We ran r²SCAN on neutral Mg on the Zn site in magnesium zinc antimonide (Mg2ZnSb2) in #156 (45 atoms per supercell) and found that its average nearest-neighbor outward relaxation at the defect site is 0.061 Å and its maximum displacement of a host atom from its unrelaxed position is 0.143 Å.
We ran GGA-PBEsol on a neutral missing K atom in potassium manganese chloride (KMnCl3) in #140 (30 atoms per supercell) and found that its average nearest-neighbor outward relaxation at the defect site is 0.143 Å and its maximum displacement of a host atom from its unrelaxed position is 0.314 Å.
We ran r²SCAN on a neutral missing P atom (site 3 of 6) in In4Ga3P6As in #44 (28 atoms per supercell) and found that its average nearest-neighbor outward relaxation at the defect site is -0.266 Å and its maximum displacement of a host atom from its unrelaxed position is 0.275 Å.
When neutral Fe on the Ti site in TiFeNiAl intermetallic in #216 (32 atoms per supercell) is calculated with r²SCAN, the average nearest-neighbor outward relaxation at the defect site is -0.032 Å and the maximum displacement of a host atom from its unrelaxed position is 0.052 Å.
When neutral Sr on the Cs site in cesium strontium fluoride (CsSrF3) in #127 (40 atoms per supercell) is calculated with r²SCAN, the average nearest-neighbor outward relaxation at the defect site is -0.321 Å and the maximum displacement of a host atom from its unrelaxed position is 0.750 Å.
We ran r²SCAN on a neutral Al vacancy in Hf2TaAlC3 in R3m (28-atom cell) and found that its average nearest-neighbor outward relaxation at the defect site is 0.090 Å and its maximum displacement of a host atom from its unrelaxed position is 0.130 Å.
When a neutral missing Sc atom (next to 8 Mg and 6 Sc) in CaMg5Sc4 intermetallic in #123 (40 atoms per supercell) is calculated with r²SCAN, the average nearest-neighbor outward relaxation at the defect site is -0.078 Å and the maximum displacement of a host atom from its unrelaxed position is 0.207 Å.
When a neutral missing Fe atom in titanium iron sulfide (Ti3FeS6) in #163 (40 atoms per supercell) is calculated with r²SCAN, the average nearest-neighbor outward relaxation at the defect site is 0.052 Å and the maximum displacement of a host atom from its unrelaxed position is 0.110 Å.
When neutral Al on the Si site (4-fold site) in yttrium nickel aluminum silicide (Y2Ni4AlSi3) in #115 (30 atoms per supercell) is calculated with r²SCAN, the average nearest-neighbor outward relaxation at the defect site is 0.070 Å and the maximum displacement of a host atom from its unrelaxed position is 0.070 Å.
When neutral Fe on the Co site (site 2 of 2) in Fe4CoPdNi2 intermetallic in #6 (48 atoms per supercell) is calculated with GGA-PBEsol, the average nearest-neighbor outward relaxation at the defect site is 0.004 Å and the maximum displacement of a host atom from its unrelaxed position is 0.026 Å.
When neutral La on the Ga site (4-fold site) in lanthanum gold gallium silicide (La2Au4Ga3Si) in #115 (30 atoms per supercell) is calculated with r²SCAN, the average nearest-neighbor outward relaxation at the defect site is 0.277 Å and the maximum displacement of a host atom from its unrelaxed position is 0.278 Å.
When neutral In on the Ga site (site 2 of 4) in In4Ga4SeTe7 in #6 (32 atoms per supercell) is calculated with r²SCAN+D3(BJ), the average nearest-neighbor outward relaxation at the defect site is 0.128 Å and the maximum displacement of a host atom from its unrelaxed position is 0.190 Å.
When a neutral S-on-Ge antisite (site 7 of 7) in Ge7S2SeTe4 in Cm (42-atom cell) is calculated with GGA-PBEsol, the average nearest-neighbor outward relaxation at the defect site is 0.031 Å and the maximum displacement of a host atom from its unrelaxed position is 0.273 Å.
When a neutral V-on-Cr antisite in VCr4Al in F-43m (24-atom cell) is calculated with r²SCAN, the average nearest-neighbor outward relaxation at the defect site is 0.019 Å and the maximum displacement of a host atom from its unrelaxed position is 0.021 Å.
When a neutral missing B atom in BaGa2B2O7 in #63 (24 atoms per supercell) is calculated with r²SCAN, the average nearest-neighbor outward relaxation at the defect site is 0.149 Å and the maximum displacement of a host atom from its unrelaxed position is 0.413 Å.
We ran r²SCAN on neutral Co on the Si site in cobalt nickel silicide (CoNi3Si8) in #69 (24 atoms per supercell) and found that its average nearest-neighbor outward relaxation at the defect site is 0.090 Å and its maximum displacement of a host atom from its unrelaxed position is 0.106 Å.